DFT results

formula; space group; system; method; remark; result
amorphous oxide with a metal composition of In:Ga:Zn = 1:3:2; -; "O atom (neighbours Ga at 1.92 Å (which has 4 O), Ga at 1.97 Å (4 O), In at 2.18 Å (5 O); 2.51 Å from the defect) at an O vacancy (charge +2; the missing O was bonded to 1 In and 2 Ga; nearest metals Ga at 2.3 Å, In at 2.3 Å, Ga at 2.8 Å, Ga at 3.2 Å and Ga at 3.2 Å), broadening = 1 eV, energy calibrated to expt. ZnO peak"; r2SCAN with half a core hole; "not checked against measurements; a learned potential made the glass"; "X-ray absorption cross-section σ at O K-edge peak 1 of 5 1.22 Mb; σ_abs at O K-edge peak 2 of 5 0.87 Mb; O K-edge NEXAFS cross section at the 3rd of 5 maxima 0.85 Mb; O K-edge XAS peak cross-section (peak 4 of 5) 0.69 Mb; O K-edge XAS peak cross-section (peak 5 of 5) 0.71 Mb"
amorphous InGaZnO₄ with an O vacancy; -; average of 4 sites, O surrounded by 1 Ga + 2 Zn, Fermi level set to the CBM, referenced to ½O₂; hybrid DFT (HSE06); "a learned potential made the glass; not checked against measurements"; energy required to form the defect in charge state +2 3.31 eV
interstitial C near the interface of amorphous Al2O3 on amorphous InGaZn4O7; -; 2.0 Å into the amorphous Al2O3 from interface 2, bonded to 1 Al + 2 O at charge +2, bonded to 2 Al + 1 O at charge 0; DFT (r2SCAN); "one site in one model; includes a wider rearrangement of the stack; not converged with the cell's size; the same calculation in HSE06 missed its lab check"; disproportionation energy U_eff for 2 D^q → D^(q+1) + D^(q−1), q = +1 -1.30 eV
H₃O⁺-mediated Si–O bond hydrolysis in Si(OSiH₃)F₂–OSiH₃ (SiO₂ cluster model) in aqueous solution; -; no extra explicit H2O, [etchant] = 1 M, associative mechanism; LC-ωPBE-D3(BJ)/SMD//B3LYP-D4; "this method missed its lab check; a structure keeps a stray imaginary mode; with so few waters the separated reactants lie too high, so the etchant seems too reactive"; Gibbs free energy of the reactant complex relative to the separated reactants at 25 °C 30.9 kJ mol⁻¹
cubic W; Pm3̄n; A15 structure, (001)[110] shear, all other stress components relaxed; DFT (PBEsol); past the first instability in r2SCAN; "true shear stress at a shear strain of 28% 20.6 GPa; true shear stress at a shear strain of 31.5% 21.1 GPa; true shear stress at a shear strain of 35% 21.8 GPa; true shear stress at a shear strain of 38.5% 22.8 GPa; true shear stress at a shear strain of 42% 23.2 GPa; true shear stress at a shear strain of 43.8% 22.7 GPa"
cubic Ta; Im3̄m; Ta-site Au impurity at the screw dislocation (b = 1/2⟨111⟩), 1/2⟨111⟩ dislocation, line along ⟨111⟩, one defect every 8.5 Å along the dislocation; DFT (PBEsol); -; "distance between Au and its closest neighboring atom at the core 2.76 angstrom; Löwdin Q(Au), core site 0.70 e; distance r from the core center, most stable site 3.0 angstrom; excess Voronoi volume of its most stable site in the clean dislocation core 0.6 %"
SiO2 on Si0.75Ge0.25(110) strained to Si; -; "Si atom (bonded to 3 O at 1.58 to 1.62 Å and 1 Cl at 2.00 Å; bonded to the added Cl; 4.2 Å into the amorphous SiO2 from the interface) at a Si dangling bond (backed by three O) with added Cl (charge 0; 4.6 Å into the amorphous SiO2 from the interface) in a stack"; r2SCAN ΔSCF on HSE06 geometries; "atoms' shifts narrowly missed their lab check; one small model of the interface; the frozen core made Si's shifts 12% too large in test molecules"; Si 2p core-level shift relative to the same atom in the defect-free structure 0.54 eV
ZnF2(110); -; ligand transfer F* + CCl4 → Cl* + CFCl3, which hands Cl to a top Zn atom (originally bonded to 5 F), 1.65 nm² cell; RPBE//r2SCAN+rVV10; not checked against measurements; "adsorption energy of the reactant in the initial state, negative when bound 0.40 eV; reaction energy from the separated reactants to the separated products -0.30 eV; E(adsorbed products) − E(separated reactants) 0.04 eV; ΔE_des of the gaseous product -0.34 eV"
Al(CH₃)₃F(a) → Al(CH₃)₃(a) + F(a) on Al-terminated Al₃Ta(110) predosed to a coverage of 8.6 C atoms/nm²; -; surface cell area 1.4 nm²; RPBE//rev-vdW-DF2; "the layer has a lower arrangement that the search missed; the surface itself rearranges; counts from the reactant's rearranged layer; may include a further rebuilding of the surface; the clean surface's value is doubtful; further bonds break past the saddle"; transition-state energy relative to that on the clean surface, both referenced to the gas phase -0.65 eV
missing O atom near the interface of SiO₂ with 4H-SiC(11̄00); -; z = 4.4 Å into a-SiO₂ (z = 0 at interface 1), bonding neighbors: 2 Si; DFT (r2SCAN); "one site in one model; one charge is only metastable; the same calculation in HSE06 missed its lab check"; position of the +1/0 charge transition level relative to the valence-band maximum of 4H-SiC -0.32 eV
the sublimation Mg2(thd)2(dmamp)2(s) → Mg2(thd)2(dmamp)2(g); -; molecular crystal, space group P-1, 1 formula unit per primitive cell; rev-vdW-DF2; "this method missed its lab check on differences between like compounds; probably too high, as the crystal has no thermal expansion or disorder; a very soft mode may overstate the entropy and pressure"; entropy change on sublimation at 298 K and 1 bar 311 J/(mol K)
surface-fluorinated α-Al₂O₃(0001), 10.2 F nm⁻²; -; reaction Al(PEt3)* + 3 F* → Al vacancy + AlF3(PEt3)(g) at a top Al atom (originally bonded to 3 F and 3 O), on a reconstructed surface, cell area 1.37 nm²; ωB97M-V//r2SCAN+rVV10; "not checked against measurements; the surface has many rebuilt forms, and lower ones may exist"; E_des of the etch product 5.28 eV
paraguanajuatite (Bi₂Se₃); -; P substitutional on Bi (P_Bi); DD-RSH-CAM; this method missed its lab check; only stable charge state 0.00 e
2H-MoS₂; P6₃/mmc; O substitutional on S neighboring an O substitutional on S (O_S–O_S), 2H stacking, measured cell parameters, D3h configuration with net charge 0; DFT (PBEsol); -; "average distance between the other oxygen atom of the defect pair and 3 neighboring molybdenum atoms 2.059 angstrom; interatomic distance d_O–Mo averaged over 3 Mo atoms adjacent to one member of the defect's O pair 2.059 angstrom"
AlN; -; O substitutional on N neighboring an O substitutional on N (O_N–O_N), charge +1, spin 1/2, about Cs symmetry, nucleus: Al with 3 N at 1.85 to 1.88 Å and 1 O at 1.87 Å, 3.21 Å from the atom with the most spin, mean of 2 alike; r2SCAN on HSE06 geometries; this charge is never the stable one; "²⁷Al quadrupolar coupling constant 10.2 MHz; ∫(ρ↑ − ρ↓) dV over the atom's Voronoi cell 0.010 electrons"
monoclinic Al₇BN₈; Cm; Ir substitutional on Al (Ir_Al), alloy with ordered site occupancy, 4b crystallographic site with 4 adjacent nitrogen atoms, 1.90 Å away on average; DFT (r2SCAN); this charge state isn't settled; Bader charge on Ir for defect charge state q = 0 0.73 e
hexagonal La₂O₃; P3̄m1; N substitutional on O neighboring a N substitutional on O (N_O–N_O), charge +1, spin 1/2, on the O site with 6 La at a mean 2.73 Å and the O site with 4 La at a mean 2.39 Å, about Cs symmetry, nucleus: O with 4 La at 2.36 to 2.46 Å, 4.8 Å from the atom with the most spin; DD-PBE0 on HSE06 geometries; this charge is never the stable one; "isotropic ¹⁷O hyperfine constant A_iso -3.19 MHz; electron–nuclear dipolar coupling constant T for ¹⁷O (A∥ = A_iso + 2T) -0.84 MHz; e²qQ/h for ¹⁷O -0.47 MHz; ∫(ρ↑ − ρ↓) dV over the atom's Voronoi cell 0.005 electrons"
amorphous oxide with a metal composition of In:Ga:Zn = 1:1:2; -; "Ga atom (bonded to 5 O; to 4 O without the defect; 3.14 Å from the defect) at an O vacancy with one H 3.1 Å away (charge -1; as H on metal; the missing O was bonded to 2 Ga and 1 Zn; the metals nearest to the vacant site are In at 1.8 Å, Zn at 2.1 Å, Ga at 2.7 Å, In at 3.0 Å and Ga at 3.1 Å)"; LAK on r2SCAN geometries; "such values missed their lab check; a learned potential made the glass; it may ionize in a larger cell; metals trap two of the electrons, and in HSE06 such forms are almost never as stable as charge +1"; C_Q(⁷¹Ga) 17.3 MHz
non-crystalline Ga-Zn oxide of metal composition Ga:Zn = 1:2; -; "Zn atom (bonded to 4 O; 3.72 Å from the defect) (the higher in coupling of 2 such) at interstitial H (charge -1; as a hydroxyl; nearest metals Ga at 2.3 Å, Ga at 2.5 Å, Ga at 2.5 Å, Zn at 3.0 Å and Zn at 3.5 Å)"; HSE06 on r2SCAN geometries; "such values missed their lab check; a learned potential made the glass; metals trap two of the electrons, and in HSE06 such forms are almost never as stable as charge +1"; C_Q (e²qQ/h) of ⁶⁷Zn 30.8 MHz
zinc-blende CdTe; F-43m; F on Te's site next to a vacancy of Cd, in its lowest form at each charge; DD-r2SCAN; not checked against measurements; "ε(+/-) − Ev 0.35 eV; dε(+1/-1)/dP, referenced to the VBM -74 meV/GPa; linear pressure coefficient of E_CBM − ε(+1/-1) 157 meV/GPa"
β-Ga₂O₃; -; Ga vacancy neighboring the H interstitial (V_Ga–Hᵢ), gallium site having 4 oxygen neighbours, mean distance 1.84 Å, excess of spin-up over spin-down worth 2 μB at charge 0 and 1 μB at charge -1, charge 0 relaxed to a metastable form; hybrid DFT (HSE06); "one charge is never the lowest (negative U); the spin is unsure"; "ε(0/-) − Ev 1.06 eV; Ec − ε(0/-) 3.15 eV"
pristine (100) face of MgO; -; ordered monolayer of the amine C6H7N (R-NH2 → RNH2*, R = phenyl), Γ = 3.25 molecules nm⁻², 2/cell; rev-vdW-DF2; -; "average number of bonds to the surface 1 per molecule; average N–Mg bond length (molecule–surface) 2.33 angstrom"
Si; -; Au on a lattice site neighboring Ga on a lattice site (Au_Si–Ga_Si), charge -1, spin 1/2, about Cs symmetry, nucleus: Si with 3 Si at 2.34 to 2.37 Å and 1 Ga at 2.39 Å, 4.49 Å from the atom with the most spin, mean of 2 alike; r2SCAN on HSE06 geometries; -; ∫(ρ↑ − ρ↓) dV over the atom's Voronoi cell 0.021 electrons
hafnon (HfSiO₄); -; B substitutional on Si neighboring a F substitutional on O (B_Si–F_O), charge -1, spin 1/2, about Cs symmetry, nucleus: O with 1 B at 1.46 Å and 2 Hf at 2.09 to 2.21 Å, 1.46 Å from the atom with the most spin, mean of 2 alike; r2SCAN on HSE06 geometries; "this charge is never the stable one; in a test radical the isotropic part was over 25% off the all-electron value"; "isotropic ¹⁷O hyperfine constant A_iso -32.1 MHz; electron–nuclear dipolar coupling constant T for ¹⁷O (A∥ = A_iso + 2T) -5.07 MHz"
the reaction SiCH3* + H* → CH4* + Si* on Si-terminated Mo5Si3(110); -; -; r2SCAN+rVV10//rev-vdW-DF2; not checked against measurements; reaction energy at infinite separation of the adsorbed species 0.96 eV
the aqueous cleavage of the Si-N bond of SiF2-NH in the ring SiF2NH(SiH2NH) (a cluster model of silicon nitride) by acid hydrolysis with H3O⁺; -; 3 further explicit waters, etchant at 1 mol/L, direct path with no adduct; ωB97M-V/SMD//B3LYP-D4; "this method missed its lab check; no saddle was found, so a constrained structure stands in for it"; ΔEel of the TS relative to the separated reactants, concerted Si-O formation, Si-N breaking and H transfer -18.0 kJ mol⁻¹
α-cristobalite SiO2(101) with 4.9 single silanols per nm²; -; "reaction B-O-H* + GaMe3 → B-O-GaMe2* + CH4 (next cycle's ligand exchange; following O-H* + BCl3 → O-BCl2* + HCl and then O-BCl2* + H2O → O-BCl(OH)* + HCl and then O-BCl(OH)* + H2O → O-B(OH)2* + HCl; the grafted B is bonded to one O of the surface), 1.63 nm² cell"; transition-state theory on HSE06-D3(BJ)//r2SCAN+rVV10; r2SCAN+rVV10 missed its lab check on barriers; "log10 of the rate constant (s⁻¹) for reaction from the adsorbed state at 300 °C 4.1; log10 of the rate constant (s⁻¹) for reaction from the adsorbed state at 400 °C 5.4"
amorphous In-Zn oxide (In:Zn = 2:1); -; "O atom (of a hydroxyl; neighbours In at 2.19 Å (which has 6 O), In at 2.23 Å (5 O), In at 2.23 Å (5 O); H at 0.986 Å; 0.99 Å from the defect) at interstitial H (charge +1; as a hydroxyl; nearest metals Zn at 2.3 Å, In at 2.6 Å, In at 2.7 Å, In at 2.7 Å and In at 2.8 Å), 1 eV broadening, energy scale calibrated to ZnO's measured peak"; r2SCAN with a full core hole; "such values missed their lab check; a learned potential made the glass; the structure isn't a minimum in HSE06"; "O K-edge absorption onset at a cross section of 0.25 Mb 533.43 eV; center of mass of the O K-edge XAS spectrum between 528 and 548 eV 539.64 eV; O K-edge XAS peak position (1st of 4 peaks) 535.0 eV; O K-edge NEXAFS peak energy (2nd peak out of 4) 537.1 eV; E_peak (O K-edge absorption, peak 3 of 4) 539.4 eV; O K-edge XAS peak position (4th of 4 peaks) 547.1 eV"
reaction Ru(cod)(CO)3* + O* → Ru(cyclo[CCH2CH2CHCHCH2CH2CH])(CO)3* + OH* on Ru(0001) precovered with 7.5 O per nm²; -; 1.59 nm² cell, cod: 1,5-cyclooctadiene; RPBE//rev-vdW-DF2; a ligand is bound by another atom than usual; reaction barrier referenced to the separately adsorbed reactants 2.06 eV
wurtzite ZnO; P63mc; Si on Zn's site next to a vacancy of O, net spin 1 μB at charge +3 and 0 μB at charge +2; DD-r2SCAN; "one charge is never the lowest (negative U); the pair isn't bound at some charges"; "offset ΔQ of the potential energy curve minima for charge states +3 and +2 4.85 amu^½ Å; maximum atomic displacement between charge states +3 and +2 0.33 angstrom"
beta-Si₃N₄; -; Hf substitutional on Si neighboring a N vacancy (Hf_Si–V_N), lowest-energy configuration for each charge state; DD-r2SCAN; not checked against measurements; "ε(+/0) − Ev 2.66 eV; dε(+1/0)/dP, referenced to the VBM 9 meV/GPa; linear pressure coefficient of E_CBM − ε(+1/0) 5 meV/GPa"
initially clean Ge(100)-p(2×2) (asymmetric dimers) with 3.1 O/nm² added; -; recoil ejection of Ge from the surface, kick along the outward normal to the Ge atom, which has 1 Ge-Ge and 3 Ge-O bonds to the surface and is outermost, 1.28 nm² cell at 0 K, one trajectory after a recoil of 4.322 eV, the departing fragment being the kicked atoms with any ligands that hung on them, less any that have broken away; r2SCAN molecular dynamics; may be off, as the trajectory didn't conserve energy well; fragment magnetic moment from atomic-sphere integration, t = 235.39 fs 0.00 μB